Relaxed structures from a DFT study of interstitial O near the interface of SiO2 on Si0.75Ge0.25(001) strained to Si

They can include metastable forms and reference structures, such as a clean host or a free molecule. Learned potentials proposed many of the starting structures, and made any amorphous part.

A periodic cell (Ge20H6O70Si113, charge +1, net moment 1 μB), relaxed in r2SCAN:
209
Lattice="10.8886 0 0 0 10.8886 0 0.5327 0.1803 30.2467" pbc="T T T"
O 2.825 8.21 0.147
O 8.342 2.717 0.246
Si 4.418 4.125 0.611
Si 1.666 7.113 0.573
Si 3.951 9.33 0.606
Si 1.288 1.289 0.683
Si 7.263 1.571 0.742
Si 7.461 7.384 0.74
Si 9.152 9.11 0.726
Si 9.456 3.791 0.825
Si 2.828 5.427 1.833
Si 2.84 0.056 1.949
Si 5.594 8.214 1.929
Si 5.694 2.781 2.039
Si 8.33 5.537 1.96
Si 0.106 8.217 1.956
Si 8.308 10.858 2.085
Si 0.068 2.621 2.165
Si 4.215 6.79 3.239
Si 4.226 1.417 3.305
Si 1.515 4.087 3.302
Si 1.486 9.57 3.318
Si 7.01 4.162 3.379
Si 9.712 6.82 3.362
Si 6.865 9.563 3.392
Si 9.629 1.294 3.499
Si 2.884 8.189 4.646
Si 2.889 2.775 4.702
Ge 5.547 5.466 4.733
Si 8.311 8.202 4.707
Ge 5.521 0.04 4.777
Si 8.324 2.773 4.774
Ge 0.155 5.428 4.752
Ge 0.144 10.837 4.829
Ge 1.532 1.413 6.138
Si 4.206 4.098 6.139
Ge 1.548 6.853 6.116
Ge 6.956 6.853 6.135
Si 4.17 9.519 6.126
Ge 6.943 1.425 6.161
Si 9.676 4.078 6.167
Si 9.632 9.496 6.173
Si 5.563 2.779 7.545
Si 8.317 5.446 7.523
Si 2.885 5.468 7.535
Si 5.557 8.212 7.525
Si 11.02 8.172 7.531
Si 2.86 10.891 7.531
Si 8.317 10.908 7.536
Si 0.141 2.747 7.557
Si 4.201 1.403 8.861
Si 9.651 1.395 8.913
Si 1.529 4.096 8.884
Si 6.96 4.101 8.898
Si 4.216 6.85 8.904
Si 9.665 6.811 8.876
Si 1.492 9.534 8.883
Si 6.948 9.549 8.872
Si 8.307 8.177 10.229
Ge 5.569 10.934 10.245
Si 2.898 2.769 10.269
Si 8.311 2.77 10.307
Ge 11.018 5.428 10.277
Ge 5.583 5.459 10.3
Si 2.862 8.22 10.284
Ge 11.008 10.883 10.298
Si 9.607 9.495 11.646
Si 4.223 9.588 11.643
Ge 1.543 1.406 11.666
Ge 6.903 1.433 11.71
Si 4.227 4.092 11.702
Si 9.665 4.098 11.712
Ge 1.519 6.815 11.685
Ge 6.987 6.846 11.707
Si 10.952 8.148 13.029
Si 5.56 8.246 13.015
Si 8.228 10.831 13.002
Si 11.04 2.741 13.057
Si 2.91 5.45 13.089
Si 8.349 5.466 13.131
Si 2.949 10.963 13.066
Si 5.555 2.81 13.175
Si 1.553 9.48 14.207
Si 9.599 1.311 14.256
Si 1.547 4.08 14.427
Si 4.267 6.898 14.395
Si 6.874 9.54 14.448
Si 6.988 4.146 14.531
Si 9.647 6.854 14.536
Si 4.195 1.466 14.574
Si 11.121 10.881 15.439
Si 8.376 2.644 15.744
Si 2.795 8.189 15.704
Ge 11.066 5.426 15.833
Ge 5.739 5.722 15.874
Si 8.21 8.214 15.861
Ge 5.56 10.925 15.907
Si 3.008 3.007 15.982
O 1.149 1.142 16.135
O 10.64 10.034 16.739
Si 10.059 3.641 17.023
Si 4.142 4.656 17.136
Si 1.74 6.645 17.135
Si 3.953 9.617 17.11
Si 7.251 1.162 17.177
Si 9.22 9.613 17.372
Si 0.824 2.06 17.454
O 2.326 2.695 17.509
Ge 6.909 7.122 17.534
O 2.968 5.692 17.671
O 8.303 10.915 17.732
H 3.022 10.55 17.805
O 6.678 2.026 18.43
H 9.6 3.997 18.373
O 4.941 4.051 18.418
O 0.958 7.327 18.393
Si 5.318 8.537 18.634
O 0.356 1.179 18.726
O 9.603 8.824 18.744
Si 6.234 3.411 19.14
O 7.497 4.434 19.182
O 9.597 6.259 19.284
Si 10.528 7.597 19.292
Si 7.99 5.968 19.423
O 5.915 9.83 19.468
O 4.718 7.51 19.769
Si 10.936 1.176 20.318
O 5.793 3.092 20.64
O 9.342 1.108 20.671
O 11.037 8.044 20.759
O 0.662 2.547 20.883
O 0.71 10.704 20.922
O 7.698 6.327 20.987
Si 5.637 10.376 20.978
O 4.646 0.756 21.054
O 3.225 2.92 21.295
Si 4.529 7.642 21.382
Si 4.688 2.309 21.513
O 1.561 4.933 21.623
Si 10.95 9.401 21.649
O 7.052 10.844 21.571
O 3.001 7.245 21.72
Si 8.606 0.231 21.835
Si 1.739 3.313 21.805
O 4.925 9.163 21.794
O 9.38 9.701 21.926
O 5.474 6.633 22.208
Si 6.977 6.094 22.426
Si 2.297 6.043 22.546
O 6.979 4.532 22.87
O 5.204 2.499 23.037
O 0.825 9.163 23.046
O 8.728 1.008 23.241
O 1.437 2.816 23.31
O 3.448 5.223 23.337
O 7.652 6.961 23.616
O 1.313 6.66 23.663
Si 6.2 3.49 23.849
H 1.901 3.22 24.05
Si 0.651 8.035 24.191
O 9.989 7.742 24.436
Si 8.103 1.215 24.709
O 7.209 2.565 24.706
O 5.336 4.373 24.897
Si 3.913 5.125 24.87
Si 8.567 7.214 24.926
O 7.215 10.794 25.12
O 2.749 4.215 25.547
O 4.041 6.588 25.534
O 1.313 8.544 25.559
O 9.34 1.435 25.731
O 8.727 5.809 25.735
O 7.961 8.358 25.912
O 5.445 8.843 25.929
H 2.78 10.566 26.005
Si 6.896 9.56 26.13
O 0.763 2.7 26.391
Si 4.547 7.674 26.625
Si 2.128 9.419 26.645
Si 2.04 3.575 26.845
Si 10.159 2.24 26.857
O 9.356 3.61 27.214
Si 8.972 5.19 27.208
O 3.26 8.417 27.276
O 3.12 2.622 27.576
O 5.291 4.168 27.646
O 6.939 10.198 27.63
O 5.407 6.849 27.739
O 1.644 4.791 27.825
O 1.111 9.972 27.783
O 10.186 6.036 27.909
O 5.385 1.465 27.962
O 10.349 1.2 28.096
O 7.611 5.372 28.057
Si 4.574 2.833 28.238
Si 6.026 5.464 28.309
Si 6.17 0.248 28.695
Si 0.586 5.553 28.769
Si 11.027 10.781 28.785
O 9.919 9.757 29.399
O 1.381 6.764 29.494
O 5.12 10.212 29.52
H 7.71 7.329 29.553
O 7.236 0.946 29.689
O 4.426 3.128 29.832
H 2.341 2.414 29.94
O 10.927 4.49 29.852
O 5.766 5.389 29.921
O 0.95 0.353 30.108

A periodic cell (Ge20H6O70Si113), relaxed in r2SCAN:
209
Lattice="10.8886 0 0 0 10.8886 0 0.5327 0.1803 30.2467" pbc="T T T"
O 2.794 8.169 0.147
O 8.322 2.678 0.24
Si 1.637 7.075 0.588
Si 3.911 9.295 0.619
Si 1.25 1.263 0.723
Si 4.375 4.084 0.654
Si 7.424 7.345 0.722
Si 9.111 9.07 0.706
Si 7.234 1.549 0.764
Si 9.436 3.752 0.817
Si 2.78 5.385 1.836
Si 8.294 5.49 1.928
Si 0.058 8.168 1.937
Si 5.556 8.167 1.912
Si 5.657 2.731 2.05
Si 2.796 10.893 1.957
Si 8.266 10.808 2.067
Si 10.92 2.598 2.179
Si 4.178 6.74 3.227
Si 4.188 1.358 3.307
Si 1.478 4.047 3.315
Si 9.667 6.762 3.343
Si 1.436 9.51 3.312
Si 6.981 4.114 3.367
Si 6.824 9.508 3.378
Si 9.591 1.234 3.483
Si 2.832 8.122 4.615
Si 2.844 2.71 4.684
Si 8.279 2.702 4.74
Ge 0.097 5.369 4.739
Ge 5.499 5.397 4.697
Si 8.254 8.129 4.675
Ge 0.087 10.767 4.804
Ge 5.473 10.855 4.762
Ge 1.483 1.336 6.107
Ge 6.9 1.354 6.137
Si 4.164 4.028 6.112
Si 9.623 3.997 6.142
Ge 1.499 6.789 6.095
Ge 6.897 6.773 6.104
Si 4.113 9.439 6.101
Si 9.57 9.416 6.14
Si 5.509 2.699 7.501
Si 10.97 2.65 7.51
Si 2.831 5.385 7.488
Si 8.245 5.351 7.474
Si 5.489 8.116 7.481
Si 10.952 8.095 7.486
Si 2.794 10.804 7.484
Si 8.252 10.81 7.494
Si 4.143 1.312 8.8
Si 1.473 4 8.822
Si 9.589 6.72 8.811
Si 6.874 9.447 8.826
Si 1.418 9.453 8.842
Si 9.601 1.278 8.866
Si 6.906 4.001 8.87
Si 4.146 6.761 8.875
Si 8.247 2.617 10.24
Si 2.83 2.659 10.193
Ge 10.934 5.318 10.169
Ge 5.524 5.368 10.245
Si 2.758 8.121 10.227
Si 8.243 8.08 10.167
Ge 5.472 10.816 10.17
Ge 10.947 10.782 10.277
Ge 6.85 1.243 11.636
Ge 1.499 1.313 11.639
Si 9.629 3.946 11.596
Si 4.16 3.971 11.611
Ge 1.378 6.712 11.6
Si 9.542 9.373 11.611
Si 4.09 9.512 11.58
Ge 6.928 6.758 11.654
Si 2.787 5.335 12.922
Si 5.462 8.195 12.895
Si 5.486 2.626 13.024
Si 10.998 2.652 13.007
Si 8.31 5.282 12.973
Si 10.826 7.996 13.013
Si 8.165 10.668 12.986
Si 2.831 10.842 13.077
Si 9.556 1.209 14.185
Si 4.126 6.787 14.154
Si 1.384 9.364 14.228
Si 6.925 3.947 14.31
Si 1.506 4.025 14.372
Si 6.785 9.362 14.439
Si 4.193 1.343 14.519
Si 9.507 6.623 14.487
Ge 5.804 5.713 15.443
Si 10.762 10.584 15.465
Si 8.35 2.577 15.633
Si 7.53 7.398 15.608
Si 2.789 8.097 15.586
Ge 11.055 5.367 15.841
Si 3.066 2.98 15.855
Ge 5.609 10.879 15.931
O 9.732 9.571 16.268
O 0.756 0.536 16.531
Si 10.053 3.521 16.942
Si 4.296 4.718 16.986
Si 3.955 9.517 17.008
Si 1.801 6.613 17.088
Si 7.312 1.225 17.23
O 2.29 2.449 17.235
Si 0.773 1.877 17.433
O 3.059 5.652 17.54
Si 9.011 9.572 17.743
H 2.98 10.397 17.711
O 8.386 0.185 17.936
Ge 7.426 7.86 17.939
H 9.555 3.878 18.288
O 5.094 4.208 18.303
O 6.842 2.252 18.412
O 1.209 7.319 18.44
Si 5.347 8.697 18.656
O 10.175 9.149 18.808
O 0.484 1.33 18.915
Si 6.378 3.644 19.097
O 7.572 4.761 19.152
O 9.812 6.486 19.368
Si 10.842 7.757 19.358
O 5.669 10.114 19.437
Si 8.194 6.235 19.532
O 4.821 7.635 19.8
Si 11.025 1.32 20.475
O 5.886 3.304 20.589
O 9.424 1.215 20.769
O 0.445 8.178 20.845
O 0.693 2.711 21.046
Si 5.629 10.543 20.995
O 7.944 6.438 21.129
O 0.82 10.876 21.123
O 4.726 0.965 21.175
O 3.311 3.137 21.223
Si 4.64 7.765 21.411
Si 4.778 2.546 21.491
O 7.134 10.863 21.458
O 1.632 5.078 21.724
Si 11.074 9.515 21.739
Si 8.66 0.256 21.838
O 3.127 7.353 21.788
O 4.984 9.301 21.825
Si 1.853 3.46 21.865
O 9.466 9.735 21.886
O 5.62 6.759 22.2
Si 7.112 6.231 22.502
Si 2.409 6.172 22.625
O 5.257 2.751 23.02
O 7.112 4.675 22.97
O 0.835 9.28 23.192
O 8.703 0.968 23.279
O 1.692 2.894 23.364
O 3.56 5.331 23.401
O 7.715 7.12 23.709
O 1.443 6.79 23.751
Si 6.287 3.63 23.901
H 2.166 3.298 24.098
Si 0.724 8.119 24.307
O 10.086 7.738 24.577
Si 8.089 1.23 24.739
O 7.24 2.61 24.712
Si 3.972 5.175 24.946
O 5.431 4.488 24.978
Si 8.627 7.285 25.03
O 7.174 10.836 25.168
O 2.818 4.204 25.561
O 9.338 1.429 25.746
O 4.011 6.615 25.656
O 1.389 8.627 25.667
O 8.693 5.85 25.796
O 8.048 8.45 26.002
O 5.498 8.81 25.957
H 2.854 10.646 26.133
Si 6.911 9.589 26.182
O 0.762 2.701 26.355
Si 4.582 7.696 26.715
Si 2.032 3.578 26.831
Si 2.202 9.492 26.76
Si 10.169 2.24 26.86
O 9.365 3.611 27.203
Si 8.95 5.181 27.248
O 3.337 8.489 27.379
O 3.076 2.617 27.595
O 5.232 4.171 27.681
O 6.913 10.214 27.676
O 1.6 4.806 27.774
O 5.44 6.851 27.81
O 1.17 10.019 27.888
O 5.336 1.46 27.971
O 10.146 6.033 27.961
O 10.364 1.205 28.1
O 7.585 5.297 28.096
Si 4.527 2.825 28.267
Si 6.007 5.436 28.365
Si 6.117 0.252 28.73
Si 0.564 5.525 28.78
Si 10.999 10.786 28.834
O 9.882 9.733 29.373
O 1.37 6.728 29.493
H 7.668 7.298 29.535
O 5.067 10.205 29.535
O 7.185 0.954 29.702
O 10.928 4.427 29.837
H 2.302 2.331 29.927
O 4.376 3.102 29.856
O 5.745 5.345 29.969
O 0.828 0.351 30.205

A periodic cell (Ge20H6O70Si113), relaxed in r2SCAN:
209
Lattice="10.8886 0 0 0 10.8886 0 0.5327 0.1803 30.2467" pbc="T T T"
O 2.832 8.204 0.15
O 8.344 2.715 0.248
Si 4.424 4.122 0.632
Si 1.673 7.109 0.592
Si 3.955 9.325 0.624
Si 1.298 1.293 0.706
Si 9.163 9.109 0.748
Si 7.268 1.569 0.759
Si 9.456 3.786 0.84
Si 7.471 7.386 0.759
Si 2.831 5.423 1.842
Si 5.599 8.213 1.941
Si 2.846 0.051 1.961
Si 8.338 5.534 1.969
Si 0.116 8.211 1.967
Si 5.703 2.778 2.05
Si 8.311 10.858 2.094
Si 0.064 2.617 2.178
Si 4.232 1.415 3.321
Si 1.519 4.082 3.316
Si 4.222 6.785 3.256
Si 1.493 9.567 3.337
Si 7.018 4.16 3.397
Si 9.718 6.816 3.376
Si 6.87 9.561 3.407
Si 9.631 1.287 3.52
Si 2.891 8.186 4.65
Si 2.895 2.773 4.708
Ge 5.553 5.458 4.741
Si 8.316 8.2 4.71
Ge 5.527 0.036 4.786
Si 8.331 2.768 4.78
Ge 0.159 5.423 4.76
Ge 0.15 10.834 4.836
Ge 1.555 6.851 6.127
Ge 6.962 6.851 6.145
Si 4.173 9.514 6.138
Ge 1.539 1.411 6.15
Ge 6.949 1.424 6.174
Si 4.209 4.093 6.154
Si 9.68 4.074 6.18
Si 9.636 9.492 6.185
Si 5.566 2.773 7.548
Si 8.32 5.443 7.524
Si 2.889 5.466 7.537
Si 0.134 8.168 7.532
Si 5.564 8.209 7.526
Si 2.864 10.888 7.531
Si 8.323 10.905 7.537
Si 0.147 2.744 7.558
Si 4.205 1.397 8.871
Si 9.656 1.392 8.919
Si 1.533 4.093 8.891
Si 6.964 4.098 8.905
Si 4.222 6.848 8.912
Si 9.67 6.806 8.884
Si 1.495 9.531 8.889
Si 6.953 9.548 8.879
Si 8.313 8.175 10.225
Ge 5.574 10.929 10.244
Si 2.901 2.765 10.266
Si 8.318 2.767 10.303
Ge 11.022 5.423 10.276
Ge 5.586 5.455 10.297
Si 2.867 8.219 10.279
Ge 11.011 10.878 10.295
Si 9.611 9.493 11.648
Si 4.226 9.587 11.647
Ge 1.546 1.403 11.669
Ge 6.91 1.429 11.711
Si 4.23 4.089 11.704
Si 9.67 4.093 11.716
Ge 1.523 6.815 11.685
Ge 6.991 6.843 11.707
Si 10.957 8.145 13.023
Si 5.565 8.242 13.008
Si 8.234 10.829 12.999
Si 11.043 2.737 13.054
Si 2.914 5.448 13.082
Si 8.352 5.463 13.124
Si 2.952 10.96 13.063
Si 5.559 2.805 13.168
Si 1.552 9.481 14.209
Si 9.605 1.305 14.261
Si 1.551 4.078 14.424
Si 4.272 6.895 14.392
Si 6.877 9.537 14.444
Si 6.992 4.142 14.527
Si 9.651 6.851 14.531
Si 4.198 1.465 14.573
Si 11.125 10.877 15.442
Si 8.377 2.641 15.738
Si 2.799 8.186 15.697
Ge 11.07 5.425 15.827
Ge 5.743 5.716 15.868
Si 8.216 8.213 15.854
Ge 5.563 10.922 15.902
Si 3.011 3.006 15.976
O 1.16 1.131 16.143
O 10.645 10.036 16.75
Si 10.062 3.638 17.015
Si 4.145 4.653 17.129
Si 1.745 6.641 17.128
Si 3.957 9.612 17.106
Si 7.255 1.159 17.171
Si 0.83 2.062 17.449
Si 9.221 9.609 17.369
O 2.329 2.699 17.51
Ge 6.913 7.121 17.529
O 2.974 5.691 17.672
O 8.304 10.911 17.736
H 3.03 10.541 17.813
O 6.682 2.022 18.43
O 4.941 4.049 18.419
H 9.607 3.99 18.368
O 0.963 7.321 18.392
Si 5.322 8.531 18.628
O 0.364 1.191 18.733
O 9.603 8.819 18.744
Si 6.236 3.408 19.134
O 7.498 4.431 19.189
O 9.6 6.254 19.288
Si 10.531 7.592 19.285
Si 7.99 5.969 19.418
O 5.919 9.821 19.473
O 4.724 7.507 19.772
Si 10.938 1.175 20.319
O 5.794 3.086 20.637
O 9.344 1.106 20.676
O 11.04 8.039 20.756
O 0.659 2.54 20.906
O 0.709 10.7 20.922
O 7.704 6.324 20.989
Si 5.64 10.369 20.978
O 4.648 0.749 21.06
O 3.227 2.911 21.302
Si 4.536 7.636 21.382
Si 4.693 2.303 21.512
O 1.567 4.927 21.633
Si 10.95 9.395 21.643
O 7.053 10.841 21.576
O 3.008 7.239 21.726
Si 8.608 0.226 21.837
Si 1.744 3.306 21.817
O 4.931 9.157 21.8
O 9.38 9.695 21.925
O 5.479 6.627 22.211
Si 6.984 6.091 22.427
Si 2.302 6.04 22.552
O 6.984 4.527 22.872
O 5.21 2.495 23.036
O 0.825 9.159 23.042
O 8.733 0.999 23.245
O 1.45 2.814 23.325
O 3.451 5.219 23.346
O 7.656 6.954 23.622
O 1.316 6.659 23.666
Si 6.205 3.485 23.85
H 1.911 3.226 24.064
Si 0.653 8.035 24.191
O 9.992 7.741 24.437
Si 8.11 1.21 24.715
O 7.215 2.56 24.705
O 5.341 4.366 24.898
Si 3.918 5.12 24.88
Si 8.57 7.211 24.932
O 7.221 10.791 25.128
O 4.05 6.585 25.539
O 2.753 4.212 25.557
O 1.318 8.547 25.555
O 9.35 1.436 25.729
O 8.736 5.808 25.742
O 7.966 8.358 25.915
O 5.451 8.839 25.938
H 2.786 10.562 26.011
Si 6.9 9.559 26.143
O 0.77 2.699 26.4
Si 4.552 7.67 26.635
Si 2.13 9.417 26.651
Si 10.165 2.237 26.865
Si 2.046 3.574 26.86
O 9.358 3.607 27.212
Si 8.979 5.188 27.218
O 3.26 8.411 27.276
O 3.129 2.621 27.584
O 6.942 10.198 27.639
O 5.298 4.164 27.65
O 5.412 6.843 27.744
O 1.649 4.793 27.833
O 1.107 9.969 27.78
O 10.196 6.03 27.914
O 5.39 1.46 27.968
O 10.35 1.192 28.097
O 7.614 5.37 28.058
Si 4.583 2.83 28.252
Si 6.03 5.459 28.323
Si 6.174 0.245 28.714
Si 0.591 5.548 28.787
Si 11.035 10.779 28.797
O 9.932 9.757 29.415
O 1.385 6.76 29.506
O 5.123 10.205 29.529
H 7.722 7.333 29.57
O 7.24 0.946 29.698
O 4.44 3.126 29.84
O 10.927 4.478 29.855
O 5.771 5.384 29.929
H 2.354 2.429 29.974
O 0.976 0.364 30.097

A periodic cell (Ge20H6O70Si113, charge +1, net moment 1 μB), relaxed in r2SCAN:
209
Lattice="10.8886 0 0 0 10.8886 0 0.5327 0.1803 30.2467" pbc="T T T"
O 2.822 8.215 0.135
O 8.339 2.725 0.231
Si 4.416 4.116 0.638
Si 1.663 7.121 0.574
Si 3.944 9.336 0.606
Si 1.29 1.307 0.708
Si 7.458 7.393 0.735
Si 9.152 9.112 0.727
Si 7.266 1.581 0.752
Si 9.448 3.8 0.815
Si 2.816 5.429 1.819
Si 2.84 0.058 1.947
Si 8.324 5.541 1.942
Si 0.104 8.217 1.947
Si 5.587 8.219 1.914
Si 5.699 2.778 2.047
Si 8.306 10.862 2.073
Si 0.056 2.64 2.162
Si 4.209 6.79 3.226
Si 4.226 1.414 3.303
Si 1.508 4.095 3.296
Si 9.707 6.818 3.346
Si 1.481 9.571 3.314
Si 7.011 4.168 3.376
Si 6.858 9.566 3.376
Si 9.623 1.297 3.491
Si 2.877 8.186 4.62
Si 2.882 2.774 4.674
Ge 0.142 5.427 4.733
Ge 5.537 5.462 4.71
Si 8.302 8.2 4.67
Ge 5.515 0.031 4.76
Si 8.319 2.771 4.752
Ge 0.133 10.837 4.805
Ge 1.526 1.41 6.11
Ge 6.935 1.422 6.14
Si 4.193 4.091 6.115
Si 9.668 4.074 6.149
Ge 1.538 6.851 6.093
Ge 6.95 6.856 6.103
Si 4.161 9.51 6.107
Si 9.615 9.49 6.143
Si 0.134 2.735 7.516
Si 5.544 2.768 7.505
Si 8.303 5.448 7.48
Si 2.868 5.455 7.495
Si 5.553 8.203 7.489
Si 11.002 8.17 7.486
Si 2.844 10.884 7.487
Si 8.298 10.892 7.497
Si 4.179 1.391 8.823
Si 6.944 4.096 8.846
Si 9.648 6.815 8.836
Si 1.477 9.524 8.839
Si 9.646 1.37 8.859
Si 1.511 4.083 8.851
Si 4.205 6.836 8.856
Si 6.929 9.543 8.851
Si 2.876 2.748 10.224
Si 8.296 2.744 10.207
Ge 5.563 5.444 10.238
Ge 10.997 5.426 10.213
Si 2.845 8.198 10.21
Si 8.303 8.18 10.192
Ge 5.522 10.913 10.204
Ge 10.992 10.86 10.249
Ge 1.526 1.376 11.631
Ge 6.89 1.424 11.619
Si 4.208 4.076 11.643
Si 9.635 4.068 11.607
Ge 1.509 6.806 11.622
Ge 6.96 6.838 11.644
Si 9.61 9.484 11.629
Si 4.161 9.563 11.602
Si 5.527 8.232 12.946
Si 8.225 10.854 12.933
Si 11.029 2.766 12.959
Si 2.902 5.443 13.012
Si 8.299 5.397 13.014
Si 10.967 8.133 13.001
Si 5.551 2.79 13.074
Si 2.894 10.913 13.056
Si 9.564 1.402 14.171
Si 1.536 4.072 14.34
Si 4.247 6.879 14.339
Si 1.521 9.447 14.295
Si 6.854 9.542 14.35
Si 9.644 6.722 14.389
Si 4.238 1.413 14.459
Si 6.929 4.141 14.464
Si 10.596 10.507 15.162
Si 8.237 8.135 15.625
Si 8.294 2.651 15.68
Si 2.809 8.128 15.707
Si 2.902 2.81 15.802
Ge 11.042 5.36 15.793
Ge 5.67 5.686 15.847
Ge 5.56 10.889 15.883
O 9.436 9.31 16.187
O 1.969 1.839 16.816
O 10.776 0.157 16.922
Si 9.993 3.564 16.971
Si 4.028 4.505 17.097
Si 1.709 6.581 17.098
Si 3.943 9.592 17.098
Si 7.192 1.212 17.172
Si 0.487 1.73 17.429
Ge 6.955 7.22 17.47
O 2.847 5.525 17.639
Si 9.537 10.115 17.625
H 2.99 10.506 17.786
O 8.276 0.151 17.886
O 6.648 2.102 18.412
H 9.608 3.921 18.352
O 4.855 4.014 18.409
O 1.014 7.333 18.378
Si 5.339 8.579 18.62
O 9.932 9.098 18.772
O 0.428 1.344 18.978
Si 6.202 3.482 19.126
O 7.444 4.539 19.112
O 9.572 6.459 19.205
Si 10.632 7.685 19.301
Si 7.978 6.066 19.386
O 5.933 9.866 19.466
O 4.767 7.522 19.746
Si 10.948 1.227 20.544
O 5.792 3.179 20.637
O 9.339 1.08 20.753
O 11.123 8.067 20.786
O 4.704 0.811 21.044
O 7.75 6.349 20.974
Si 5.644 10.396 20.983
O 0.735 10.732 21.065
O 0.6 2.572 21.198
O 3.223 2.919 21.302
Si 4.553 7.654 21.361
Si 4.712 2.36 21.52
O 7.063 10.79 21.62
O 3.037 7.224 21.71
Si 10.985 9.392 21.731
O 1.589 4.934 21.75
O 4.884 9.193 21.763
Si 8.61 0.173 21.903
O 9.395 9.643 21.945
Si 1.798 3.325 21.97
O 5.529 6.678 22.183
Si 7.024 6.126 22.42
Si 2.369 6.058 22.616
O 7.016 4.566 22.865
O 5.238 2.549 23.037
O 0.841 9.146 23.125
O 8.77 0.939 23.299
O 3.546 5.247 23.375
O 1.652 2.817 23.484
O 7.699 6.994 23.605
O 1.427 6.686 23.755
Si 6.252 3.521 23.857
H 2.116 3.26 24.204
Si 0.692 8.022 24.281
O 10.039 7.669 24.478
O 7.269 2.58 24.679
Si 8.13 1.213 24.754
O 5.409 4.391 24.929
Si 3.981 5.137 24.922
Si 8.583 7.212 24.947
O 7.209 10.82 25.161
O 2.811 4.221 25.58
O 4.082 6.598 25.581
O 1.313 8.561 25.647
O 9.37 1.435 25.76
O 8.677 5.803 25.751
O 8 8.389 25.902
O 5.476 8.842 25.954
H 2.818 10.566 26.033
Si 6.917 9.57 26.162
O 0.785 2.726 26.406
Si 4.583 7.685 26.676
Si 2.165 9.439 26.708
Si 10.188 2.253 26.884
Si 2.066 3.589 26.873
O 9.363 3.613 27.213
Si 8.973 5.189 27.224
O 3.297 8.428 27.319
O 3.135 2.623 27.594
O 5.295 4.181 27.664
O 6.961 10.195 27.66
O 1.669 4.817 27.831
O 5.448 6.859 27.777
O 1.165 10.012 27.84
O 10.203 6.043 27.877
O 5.405 1.471 27.951
O 10.381 1.217 28.119
O 7.628 5.356 28.095
Si 4.593 2.834 28.255
Si 6.043 5.462 28.349
Si 6.174 0.254 28.711
Si 0.59 5.568 28.768
Si 11.041 10.796 28.825
O 9.926 9.759 29.394
O 1.371 6.785 29.488
H 7.711 7.345 29.545
O 5.108 10.223 29.513
O 7.235 0.955 29.698
O 4.444 3.116 29.845
O 10.915 4.497 29.829
H 2.336 2.409 29.939
O 5.774 5.382 29.951
O 0.926 0.366 30.163
